First-principles data

WMoSSe3 (space group Pmn21)
functional: TASK
average electron effective mass: 0.58 m_e

ordered Ga0.75Al0.25As0.25Sb0.75 (space group Pmm2)
functional: DFT-LDA
frequency of the lowest Γ-point optical mode (negative values denote imaginary frequencies): 48.84 cm-1

InGa5As6 (space group Pmm2), on the lattice of InGa5P6
functional: r²SCAN
mean nearest-neighbour distance: 2.376 Å
average distance from the As site to its 4 nearest neighbors: 2.395 Å

BaCuBiTe3 (space group P2_1/m)
functional: SCAN0
calculated bandgap: 1.98 eV